PBEsol+U predicts that antiperovskite AlTi₃N has a softest optical mode frequency at q = 0 (negative if unstable) of 166.3 cm^-1.

As measured, Si3N4 (phase not stated) has an electronic permittivity of 4. GGA-PBEsol predicts that willemite-II Si₃N₄ (I4̄3d) has a softest optical mode frequency at q = 0 (negative if unstable) of 272.7 cm^-1 and an average electronic part of the relative permittivity of 4.743.

PET-OMat-S (machine-learned potential) gives InFe3O6 (R3) a softest optical mode frequency at q = 0 (negative if unstable) of 138.7 cm^-1.

GFN1-xTB (tight binding) gives Al₆SbAs₅ (P3m1) a softest optical mode frequency at q = 0 (negative if unstable) of -29.19 cm^-1.

GGA-PBEsol gives TiSi2 (Immm) a softest optical mode frequency at q = 0 (negative if unstable) of 222.1 cm^-1.

PET-OMAD-S+D3(BJ) (machine-learned potential) predicts that MgSbSe₃ (R3̄) has a softest optical mode frequency at q = 0 (negative if unstable) of 47.75 cm^-1.

PET-MAD-S 1.6 (machine-learned potential) gives PbAu₃ (Pmmn) a softest optical mode frequency at q = 0 (negative if unstable) of 16.89 cm^-1.

SevenNet-l3i5 (machine-learned potential) gives Sn2GaNbO6 (P4/mmm) a softest optical mode frequency at q = 0 (negative if unstable) of -196.8 cm^-1.

MACE-MPA-0 (machine-learned potential) gives monoclinic HfO₂ (P2₁/c) a softest optical mode frequency at q = 0 (negative if unstable) of 96.15 cm^-1.

GGA-PBEsol gives Cu2CdPb (Fm-3m) a softest optical mode frequency at q = 0 (negative if unstable) of 66.68 cm^-1.

MACE-MPA-0 (machine-learned potential) gives NbYO₄ (P4̄m2) a softest optical mode frequency at q = 0 (negative if unstable) of -182.7 cm^-1.

LDA gives AlInNSb (P3m1) (+2% uniaxial strain along [0001]) a softest optical mode frequency at q = 0 (negative if unstable) of 64.90 cm^-1.

Measurements on unstrained CdF2 (C1 (fluorite), Fm-3m) find a refractive index of 1.56 (at 589 nm). Measurements on unstrained CdF2 (fluorite, Fm-3m) find an electronic permittivity of 2.4. GGA-PBEsol gives fluorite CdF2 (Fm-3m) (-3.6% biaxial strain in the (001) plane) a softest optical mode frequency at q = 0 (negative if unstable) of 235.4 cm^-1, an average electronic part of the relative permittivity of 2.920, a static refractive index n(0) averaged over directions of 1.709 and a ne − no of 0.026.

GGA-PBEsol gives an isolated sheet of Sb₂SeTe₂ a softest optical mode frequency at q = 0 (negative if unstable) of 50.59 cm^-1.

GGA-PBEsol predicts that Li₃Ge (Fm3̄m) has a softest optical mode frequency at q = 0 (negative if unstable) of 226.8 cm^-1.

r²SCAN gives Tl3SbS3 (R3m) (+0.75% uniaxial strain along [11-20]) a softest optical mode frequency at q = 0 (negative if unstable) of 29.81 cm^-1, an average electronic part of the relative permittivity of 8.261 and a static refractive index n(0) averaged over directions of 2.874.

EAM (force field) predicts that L12 AgCu₃ (Pm3̄m) (+2% biaxial strain in the (001) plane, other dimensions held) has a softest optical mode frequency at q = 0 (negative if unstable) of 113.4 cm^-1.

GGA-PBE predicts that Rh2O3 (R-3c) (+1% biaxial strain in the (0001) plane) has a softest optical mode frequency at q = 0 (negative if unstable) of 186.6 cm^-1.

r²SCAN predicts that Ca₂MgTeO₆ (Fm3̄m) has a softest optical mode frequency at q = 0 (negative if unstable) of -214.8 cm^-1.

LDA gives Mg₂STe (P3m1) (remark: doubtful) a softest optical mode frequency at q = 0 (negative if unstable) of 51.53 cm^-1.

Stillinger-Weber (force field) predicts that wurtzite ZnS (P6₃mc) (+2.25% uniaxial strain along [0001]) has a softest optical mode frequency at q = 0 (negative if unstable) of 85.89 cm^-1.

optB88-vdW predicts that Bi2S3 (R-3m) (+0.75% biaxial strain in the (0001) plane) has a softest optical mode frequency at q = 0 (negative if unstable) of 41.31 cm^-1.

PET-OMat-S (machine-learned potential) predicts that SbGa₄P₃As₂ (R3m) has a softest optical mode frequency at q = 0 (negative if unstable) of 11.61 cm^-1.

PET-OMat-S (machine-learned potential) predicts that CuAuLi₄Sb₂ (R3m) (+1% biaxial strain in the (0001) plane) has a softest optical mode frequency at q = 0 (negative if unstable) of 35.72 cm^-1.